Task: estimate the r2SCAN+rVV10 result for the (112) surface of InPtMg (space group Pnma, #62).
Answer: surface energy σ 1.24 J/m^2

Task: estimate the r2SCAN result for the (101) surface of In2TeSe2 (space group I41md, #109).
Answer: surface energy σ 0.40 J/m^2

Task: estimate the r2SCAN result for the (010) surface of Ti15ThSr8Ba8O48 (space group Imm2, #44).
Answer: surface energy σ 1.41 J/m^2

Task: estimate the r2SCAN+rVV10 result for the (10-17) surface of Bi2AsTe (space group R-3m, #166).
Answer: surface energy σ 0.36 J/m^2

Task: estimate the r2SCAN+rVV10 result for the (101) surface of Zn2GeSiP4 (space group I-4, #82).
Answer: surface energy σ 1.15 J/m^2

Task: estimate the r2SCAN result for the (21-31) surface of GdCo3Ga2 (space group P6/mmm).
Answer: surface energy σ 1.59 J/m^2

Q: What does r2SCAN give for the (102) surface of Pt2Ni3 (space group P-1, #2)?
A: The surface energy σ is 1.83 J/m^2.

Q: What does r2SCAN+U+rVV10 give for the (021) surface of PtLa4O8 (space group Cmmm, #65) (remark: perhaps lowered by a distortion)?
A: The surface energy σ is 0.98 J/m^2.